[GLLB-SC] TaNbO₅ (space group Cm), (001) in-plane biaxial strain of -2.25%: hole mass (harmonic mean over directions) = 1.771 m_e
[PBEsol] vacancy-ordered double perovskite potassium hexachlorotitanate, uniaxial strain ε = -0.8% along [110] (remark: doubtful): hole mass (harmonic mean over directions) = 1.353 m_e